formula & system & method & remark & transition level above valence band of amorphous In3GaZn2O8 (0/-2) [eV] \\
\hline
O interstitial near the amorphous Al2O3/amorphous In3GaZn2O8 interface & 2.7 Å into the amorphous In3GaZn2O8 from interface 1, bonded to 1 In + 1 O + 1 Zn at charge +1, bonded to 2 Ga + 1 In at charge -2 & HISS & one site in one model; the glass itself may hold the carrier; the defect moves or rebonds away from this site; not converged with the cell's size; the same calculation in HSE06 missed its lab check & 2.25 \\